Formula & Symmetry & System & Method & Remark & Result \\
\hline
orthorhombic strontium zirconate & Pnma & substitutional Lu impurity at the Sr site (LuSr), 1 in every 8 substituted & DFT-r2SCAN & - & lattice parameter a 5.840 Å; unit-cell parameter b 8.171 Å; cell length c 5.746 Å; doped-site bond distance d_avg, averaged over the 8 nearest neighbours 2.500 Å; change in cell volume per atom -1.268 % \\
Li2ReO3 & R-3c & neutral Li interstitial (Li_i), 48-site supercell & DFT-r2SCAN & doubtful & greatest distance moved by any host atom 0.502 Å \\